Simulation summary

Task: estimate the r2SCAN + SOC result for As2Se3 [No. 2].
Answer: Seebeck coefficient S of the undoped material in its most conductive direction at 600 K -406 uV/K and intrinsic Seebeck coefficient along the least conductive principal axis at 900 K -80 uV/K

Task: estimate the r2SCAN + SOC result for HfTe5 [No. 63] (remark: The undoped crystal's own electrons and holes change the coefficient by 10 μV/K or more up to 10¹⁹ per cm³ at 300 K, up to 10²⁰ at 600 K and up to 10²⁰ at 900 K, and the second set's often at heavier doping and lower temperature too. Those values, of which some even have their sign reversed, hang on the overlap, and on giving electrons and holes the same relaxation time. r2SCAN can close a real gap. HSE06 gives these bands a gap of 0.06 eV).
Answer: S_undoped(900 K) -50 uV/K

Task: estimate the r2SCAN + SOC result for Ba3AlSb3 [No. 64] (remark: The undoped crystal's own electrons and holes change the coefficient by 10 μV/K or more up to 10¹⁸ per cm³ at 600 K and up to 10¹⁹ at 900 K, and the second set's often at heavier doping and lower temperature too. Those values hang on the gap, and on giving electrons and holes the same relaxation time. r2SCAN usually makes a gap too narrow. HSE06 gives these bands a gap of 0.80 eV).
Answer: S_b (undoped, 300 K) 43 uV/K and S_b (undoped, 900 K) 29 uV/K

Q: What does r2SCAN + SOC give for Ge2SiS6 [No. 72]?
A: The S_b (undoped, 900 K) is 151 uV/K.